Calculated properties

| crystal | symmetry | system | theory | remark | result |
|---|---|---|---|---|---|
| hydroxylated monoclinic ZrO2 (-111) with a bridging OH density of 4.5 nm⁻² | - | reaction O-H* + O-Zr(NEt2)3* → (O)2Zr(NEt2)2* + HNEt2 (later ligand exchange; following O-H* + Zr(NEt2)4 → O-Zr(NEt2)3* + HNEt2; the grafted Zr is bonded to two O of the surface), computational cell spanning 1.33 nm^2 | rev-vdW-DF2//r2SCAN+rVV10 | not checked against measurements | ΔEr (to separated products, best site found) 0.49 eV; reaction energy excluding product desorption 0.59 eV |
| amorphous mixed oxide of indium, gallium and zinc in the atomic proportions 1:3:6 | - | O atom (bonded to 1 Ga and 3 Zn; 3.63 Å from the defect) at interstitial H (charge -1; as a hydroxyl; nearest metals Zn at 2.3 Å, Zn at 2.4 Å, Ga at 2.6 Å, Zn at 2.6 Å and In at 3.0 Å) | DFT (r2SCAN) | not checked against measurements; a learned potential made the glass; metals trap two of the electrons, and in HSE06 such forms are almost never as stable as charge +1; includes a lasting rearrangement of the glass; without the cell's charged background, about 0.2 eV higher per unit of positive charge; with the core hole its sign may differ | initial-state chemical shift of the O 1s binding energy from its mean in the defect-free film -0.15 eV; O 1s binding energy shift without final-state effects, relative to the same atom in the absence of the defect 0.05 eV |
| zinc-blende GaAs | F-43m | S on As's site next to a vacancy of Ga, net spin 2 μB at charge 0 and 1 μB at charge -1 | HISS | the spin is unsure; such values missed their lab check | emission linewidth at 0 K for hole capture by the -1 charge state 0.10 eV |
| TaN (tantalum nitride) | P-6m2 | vacancy-mediated migration of Au, occupying the N lattice site, associated with a missing N atom | DFT (r2SCAN) | not checked against measurements; may not be converged with the cell's size; the host rearranges differently round the pair and the lone vacancy | Eb(solute–vacancy), with Eb > 0 for attraction 1.20 eV |
| 4H-silicon carbide | - | Mg_Si-Mg_Si, on two quasi-cubic Si lattice sites, total spin moment 2 μB in the -2 charge state and 1 μB in the -3 charge state | r2SCAN + one-dimensional multiphonon theory with HSE06 coupling | the spin is unsure; the pair isn't bound at some charges; from an extrapolated curve; other routes probably dominate; such values missed their lab check badly, and real capture can be far faster | direct NMP hole capture cross section, 300 K, charge state -3 2.4e-19 cm² |
| α-Al2O3(0001) slab with a fluorinated surface holding 15.3 F per nm² | - | top Al atom (originally bonded to 3 O and 3 F) carrying 2 CF3COO (the surface has 2 F fewer), in-plane supercell area: 1.37 nm2 | r2SCAN+rVV10 | a state may be metastable | Bader charge of the Al atom 2.61 e; Q_Bader(ligands, total) -1.74 e; displacement of the Al atom away from the surface 0.06 angstrom; shortest Al–surface bond length 1.76 angstrom; residual coordination number of the Al atom to the surface 4 |
| aqueous oxidation of the Ge-Ge bond of Ge(OH)2-Ge on an edge of a ten-atom cage cut from germanium and capped with H, as on a (100) face (a cluster model of germanium) by peracetic acid | - | explicit solvation by 3 extra waters, 1 molar etchant, oxidation in more than one elementary step | ωB97M-V/SMD//B3LYP-D4 | this method missed its lab check | G_rel of the reactant complex (RC) at 25 °C, with the infinitely separated reactants set to zero 14.8 kJ mol⁻¹; Gibbs activation energy ΔG‡ of TS1 measured from the separate reactants (2 H transfers with formation of the Ge-O bond, 25 °C) 73.5 kJ mol⁻¹; Gibbs energy change from the separated reactants to the first intermediate (adduct) at 25 °C 67.4 kJ mol⁻¹; G_rel of the 2nd TS (H transfer, 25 °C, reference: reactants at infinite separation) 68.5 kJ mol⁻¹; ΔG(IM2) relative to isolated reactants (adduct, T = 25 °C) 26.6 kJ mol⁻¹; ΔG(separated reactants → product complex) at 25 °C -360.7 kJ mol⁻¹ |
| H-Si(110) surface with each top Si atom singly terminated | - | etch step (*Si)(*SiH)SiH2 + H(g) → (*Si)SiH3 + *SiH• (H• breaking the Si-Si chain bond; once the site has reacted with 1 H2), lateral cell size: 1.25 nm² | r2SCAN+rVV10 | - | bond length d_Si–H in the product for the bond formed in the reaction 1.48 angstrom |
| alpha-gallium nitride | - | Nb_Ga defect, charge 0, spin 1, about C3v symmetry, nucleus: N with 4 Ga at 1.94 to 1.95 Å, 4.44 Å from the atom with the most spin, mean of 6 alike | PBEsol on HSE06 geometries | - | a_iso(¹⁴N) 1.41 MHz; axial part b of the ¹⁴N hyperfine interaction (A∥ = a_iso + 2b) 0.11 MHz; ¹⁴N nuclear quadrupole coupling constant -0.09 MHz; atomic spin population (Voronoi partitioning) 0.004 electrons |
| OH adsorbed on the bare (111) facet of Ag | - | not dissociated, surface concentration 0.87E14 cm-2 | rev-vdW-DF2 | - | shortest interfacial O-Ag bond, adsorbate O to substrate Ag 2.27 angstrom |
| amorphous Ga-Zn oxide (Ga:Zn = 1:1) | - | O atom (bonded to 3 Ga; 2.97 Å from the defect) at an O vacancy holding one H (charge +1; as H on metal; the missing O was bonded to 1 Ga and 2 Zn; nearest metals Zn at 1.6 Å, Zn at 1.9 Å, Ga at 2.8 Å, Ga at 3.2 Å and Ga at 3.4 Å) | LAK on r2SCAN geometries | such values missed their lab check; a learned potential made the glass; includes a lasting rearrangement of the glass | ¹⁷O quadrupole coupling C_Q (eQV_zz/h) 4.52 MHz |
| amorphous ternary oxide containing gallium and zinc in a mole ratio of 5 to 1 | - | O atom (neighbours Ga at 1.83 Å (which has 4 O), Ga at 1.94 Å (4 O), Ga at 2.09 Å (5 O); 3.92 Å from the defect) at an O vacancy (charge +1; the missing O was bonded to 4 Ga; nearest metals Ga at 1.8 Å, Ga at 2.0 Å, Ga at 2.2 Å, Ga at 2.4 Å and Ga at 3.0 Å) | HSE06 on r2SCAN geometries | a learned potential made the glass; this form is never the stable one in HSE06 | s-projected atomic spin population (PAW sphere) 0.013 electrons; atomic p spin population (PAW sphere) 0.045 electrons |
| quartz (silica) | P3221 | Al_Si-Na_i, charge +1, spin 1/2, about C1 symmetry, nucleus: Si with 4 O at 1.59 to 1.68 Å, 1.68 Å from the atom with the most spin | hybrid DFT (HSE06) | HSE06, which gave the structure, may spread the hole too far; the isotropic part lacks core polarization | ²⁹Si isotropic hf coupling (Axx + Ayy + Azz)/3 24.4 MHz; anisotropic ²⁹Si hyperfine constant b (A∥ = a + 2b) -0.65 MHz |
| ZB ZnO containing gallium dopants on 4.17% of cation sites and compensating cation vacancies at a site fraction of 2.08% | - | relaxed lattice parameters and positions (zero stress), one Zn45Ga2O48 SQS, no configurational averaging | DFT (r2SCAN) | not checked against measurements | ΔE relative to wurtzite 19.2 meV per formula unit |
| C diffusion along the Σ7 (321)[-111] symmetric tilt grain boundary in fcc Ir | - | - | DFT (r2SCAN) | this method missed its lab check | interstitial C Em ∥ [-111] 0.69 eV; interstitial C Em ∥ [1-45] 1.12 eV |
| cyclo[CCH2CH2CHCHCH2CH2CH]* + O* → cyclo[CCH2CH2CHCHCH2CHCH]* + OH* on Rh(100) | - | - | RPBE//rev-vdW-DF2 | not checked against measurements | ΔE_rxn (species adsorbed separately) -0.62 eV |
| short-circuited TiN(111)/Hf0.5Zr0.5O2(001)/TiN(111) capacitor with a polar Pca2_1 film and Ti-terminated electrodes | - | 8 cation planes thick, ordered alloy, rock-salt TiN strained to fit the film, abrupt single-domain model, polarization counted from cubic fluorite, with Nb in place of all the outermost cations and 1/2 O added for each outermost cation at its top interface, polarized toward the top interface | PBEsol on r2SCAN+rVV10 geometries | the same calculation in HSE06 missed its lab check | electron injection barrier at the electrode from which the polarization points away 0.81 eV; Φn (P pointing toward the interface) 1.14 eV; hole injection barrier at the electrode from which the polarization points away 3.24 eV; hole injection barrier at the electrode to which the polarization points 2.91 eV |
| amorphous mixed oxide of indium, gallium and zinc in the atomic proportions 1:2:1 | - | Ga atom (neighbours O at 1.80, 1.83 and 1.85 Å; H at 1.65 Å; nearest metal Ga at 2.84 Å; 1.65 Å from the defect) at an O vacancy holding one H (charge 0; as H on metal; the missing O was bonded to 2 Ga and 1 Zn; nearest metals Zn at 1.7 Å, Ga at 1.9 Å, Ga at 1.9 Å, Ga at 3.1 Å and Zn at 3.3 Å) | DFT (r2SCAN) | not checked against measurements; a learned potential made the glass; it may ionize in a larger cell; this method's Ga and In couplings were 30 to 70% too small in two measured radicals; the isotropic part lacks core polarization; this form is never the stable one in HSE06 | ⁶⁹Ga isotropic HFC constant 458 MHz; ⁶⁹Ga principal hyperfine coupling (smallest in magnitude) 432 MHz; intermediate-magnitude principal value of the ⁶⁹Ga hyperfine tensor 433 MHz; ⁶⁹Ga hyperfine coupling Azz (largest-magnitude principal value) 509 MHz |
| wurtzite Zn0.67Mg0.33O with cerium substituted on 2.08% of cation sites and a compensating cation-vacancy concentration of 2.08% of cation sites | - | unstressed, one Zn30Mg16CeO48 SQS, uniform polarity inversion across the flat-layer hexagonal state | DFT (LDA) | the same calculation in r2SCAN+rVV10 missed its lab check; probably an upper bound; real films switch at far lower fields | intrinsic Ec from the steepest slope of the path (forward) 14.4 MV/cm; Ec,int from the path's maximum slope, backward direction 11.3 MV/cm |
| Si dangling bond back-bonded to two Si atoms and one O atom near the interface of a Si(001)/SiO2/Al-doped HfO2 stack | - | 0.4 Å into the Si from interface 4, the lower (001) face of Si against SiO2, total charge 0, reaction: Si• + H2 → Si-H + H | r2SCAN+rVV10 | one path at one site in one model; the released atom ends up bonded, not free; an end point may not be fully relaxed; the path dips below its start; the reactants have a lower arrangement; the same calculation in HSE06 missed its lab check | EIS relative to neutral DB + H2(g) 0.09 eV |
| Ru(0001)-(2×2) with 0.25 ML of O in hcp sites | - | C atom (in a molecule with no bond to the surface; bonded to 2 H, O and C) of intact adsorbed SiMe3(OEt), θ = 0.99 nm⁻² | r2SCAN ΔSCF on r2SCAN+rVV10 geometries | its lab check passed, but had no case like this | C 1s core-level binding energy (CLBE, Fermi-level reference, aligned to one measured peak) 286.33 eV |
| monoclinic HfO2 | P21/c | W on Hf's site next to Zr on Hf's site, charge 0, spin 1, about C1 symmetry, nucleus: Hf with 7 O at 2.04 to 2.24 Å, 3.4 Å from the atom with the most spin | hybrid DFT (HSE06) | - | atomic spin population (Voronoi partitioning) 0.003 electrons; integrated d spin density inside the atomic PAW sphere 0.002 electrons |
| amorphous ternary oxide containing indium and gallium in a mole ratio of 1 to 1 | - | 14 O atoms (those within 4 Å of the defect) at an O vacancy holding one H (charge +1; as H on metal; the missing O was bonded to 2 In and 2 Ga; nearest metals Ga at 2.1 Å, In at 2.2 Å, Ga at 2.4 Å, In at 2.9 Å and In at 3.4 Å) | DFT (r2SCAN) | not checked against measurements; a learned potential made the glass; the structure isn't a minimum in HSE06; without the cell's charged background, about 0.2 eV higher per unit of positive charge | average initial-state O 1s core-level binding energy shift relative to the same atoms in the defect-free structure 0.28 eV |
| cubic Sc2O3 | Ia-3 | vacancy of Sc, on the Sc site with 6 O neighbours at a mean 2.12 Å, net spin 1 μB at charge 0 and 0 μB at charge -1 | HISS | one charge is never the lowest (negative U); such values missed their lab check | spectral width of the emission at T = 0 K (e⁻ capture, initial q = 0) 0.72 eV |
| gas-phase dissociation CrO2(NMe2)2⁺ → CrO2(NMe2)⁺ + NMe2 | - | - | ωB97M-V//ωB97X-D3(BJ) | not checked against measurements; the double hybrid and the other functionals disagree; spin-contaminated | E_diss at 0 K 3.46 eV |
| amorphous Ga-Zn oxide (Ga:Zn = 2:1) | - | Ga atom (bonded to 4 O; 2.37 Å from the defect) at an O vacancy holding two H (charge +2; as one H on metal and a hydroxyl; the missing O was bonded to 2 Ga and 2 Zn; nearest metals Ga at 1.9 Å, Zn at 1.9 Å, Ga at 2.4 Å, Zn at 2.5 Å and Zn at 3.3 Å) | LAK on r2SCAN geometries | such values missed their lab check; a learned potential made the glass | gallium-71 quadrupolar coupling C_Q 19.0 MHz |
| Ge(110), with one F on each top Ge atom | - | etch step (*Ge)(*GeF)2GeF + H(g) → (*GeF)2GeHF + *Ge• (H• breaking the Ge-Ge back bond), 1.36 nm² cell | RPBE//r2SCAN+rVV10 | not checked against measurements | reaction energy relative to the separated reactants -1.29 eV |
| amorphous mixed oxide of indium, gallium and zinc in the atomic proportions 2:1:2 | - | O atom (bonded to 1 In and 2 Ga; 2.99 Å from the defect) at an O vacancy (charge 0; the missing O was bonded to 2 In and 1 Zn; nearest metals In at 1.7 Å, In at 1.9 Å, Zn at 2.0 Å, Zn at 2.9 Å and Ga at 3.6 Å) | DFT (r2SCAN) | such values missed their lab check; a learned potential made the glass | ¹⁷O quadrupole coupling C_Q (eQV_zz/h) 4.27 MHz; η (EFG) 0.48 |
| a Si vacancy near the interface of pseudomorphic Si on Si0.75Ge0.25(001) | - | 2.0 Å into the Si from interface 1, at a site bonded to 4 Si | HISS | one site in one model; shallow levels aren't counted; a nearby site is lower; a lower state of another sort isn't counted | most stable defect charge state with the Fermi energy at the valence-band maximum of Si0.75Ge0.25 1 e; stable charge q at the Si0.75Ge0.25 conduction-band edge Fermi level position -2 e |
| bare β-Si3N4(0001) | - | S atom (bonded to 6 F) of intact adsorbed SF6, coverage 0.67 per nm² | r2SCAN+rVV10 | the surface is metastable, as it has a lower form; at best metastable, as a reacted form is lower | shortest S–F bond length 1.55 angstrom; largest bonded S–F distance 1.72 angstrom; vertical distance above the highest heavy atom of the adsorbate-free surface 2.7 angstrom |
| one NO molecule on free-standing graphene with a six-atom hole (one ring) whose 6 rim atoms each carry one H | - | - | HSE06-D3(BJ) on r2SCAN+rVV10 geometries | r2SCAN+rVV10 missed its lab check on the few such cases measured; bonds of the sheet break open; the molecule pulls one of the sheet's atoms from its place; one such state, which may not be the lowest | energy relative to the free gas when chemisorbed 0.319 eV |
| amorphous ternary oxide containing indium and gallium in a mole ratio of 3 to 1 | - | Ga atom (bonded to 4 O at 1.82 to 1.89 Å), defect-free, melt-quenched sample 8 | r2SCAN with semicore states | such values missed their lab check; a learned potential made the glass | gallium-71 quadrupolar coupling C_Q -22.9 MHz |